{"compound": "Al₂SrO₄", "space_group": "C2", "system": "+1.5% biaxial strain in the (010) plane, other dimensions held", "method": "PBEsol", "static εr": 13.3}